We ran r²SCAN+rVV10+SOC on Pt$_{3}$IrSb$_{8}$ (R-3, No. 148) (remark: doubtful: it includes the strain energy of another functional's geometry) and found that its ΔH$_{f}$ is -0.46 eV per atom.

We ran optB88-vdW on a nanosheet of GaYI (P-3m1, No. 164) (thickness 1 layer) and found that its cleavage energy E$_{cl}$ is 0.32 J/m^2.

When TaZr$_{2}$Si$_{2}$ (P4/mbm, No. 127) is calculated with DFT (r2SCAN), the lattice parameter a is 6.859 angstrom and the lattice parameter c is 3.745 angstrom.

When AlGaSSe2 (Cc) is calculated with hybrid DFT (HSE06) (remark: doubtful: it includes the strain energy of another functional's geometry), the mixing energy relative to Ga$_{2}$SSe$_{2}$ and Al$_{2}$SSe$_{2}$ in the Imm2 structure is 1.916 meV/atom.

We ran DFT (r2SCAN) on a film with its surfaces parallel to the (010) planes of Sn$_{2}$In$_{3}$Mg (approximately 14 Å thick, indexed in the ordered unit cell, with Ga on the outermost Sn sites) (remark: doubtful) and found that its N(E) within ~0.2 eV of E$_{F}$ is 0.406 states/eV per atom.

We ran DFT (r2SCAN) on Al$_{4}$InSb$_{5}$ (Imm2, No. 44) and found that its energy at which optical absorption first reaches 10 per micrometre is 2.224 eV, its 589 nm reflectivity is 38.74 %, its index of refraction n for 589 nm light is 4.279, its index of refraction n for 193 nm light is 0.830 and its optical extinction coefficient at a wavelength of 193 nm is 2.265.

When WTaN$_{2}$ (Pc, No. 7) is calculated with HISS, the calculated bandgap energy is 0.00 eV.

When an AlNiP(110) slab (F-43m, No. 216) (d$_{slab}$ = 15.4 Å) is calculated with DFT-PBEsol, the electron work function is 4.44 eV.

We ran DFT (LDA) on Ni$_{2}$SrSi$_{2}$ (I4/mmm, No. 139) (remark: doubtful: it includes the strain energy of another functional's geometry) and found that its ΔH$_{f}$ is -0.64 eV per atom.

When Ta$_{2}$Te$_{8}$ICl (P1, No. 1) is calculated with r²SCAN+D3(BJ), the ΔH$_{f}$ is -0.42 eV per atom.

We ran TM on a Ga$_{\mathrm{Ge}}$[0] center in GaPt$_{6}$Ge (I-42m, No. 121) (32-atom supercell, elemental reference states) (remark: doubtful: it includes the strain energy of another functional's geometry) and found that its ΔE$_{f}$ is -0.42 eV.

When a film with its surfaces parallel to the (101) planes of Al$_{4}$Cr (t$_{film}$ ≈ 12 Å, surface ∥ parent {215}_tet) is calculated with vdW-DF-cx (remark: doubtful), the N(E) within ~0.2 eV of E$_{F}$ is 0.521 states/eV per atom, the degree of spin polarisation around E$_{F}$ is 4.18 % and the largest on-site spin moment is 2.097 μ_B.